{"formula": "vacancy-ordered double perovskite cesium hexachlorotitanate", "xc": "HSEsol", "magnetic moment [μB per atom]": 0.0}
{"formula": "NbV2O6", "sg": "No. 162", "xc": "r2SCAN", "volume [Å^3/atom]": 10}
{"formula": "half-Heusler TiPdSn", "xc": "r2SCAN", "ΔE_f [eV per atom]": -0.6}
{"formula": "MnIr2S4", "sg": "No. 227", "xc": "r2SCAN", "magnetic moment [μB per atom]": 0.0}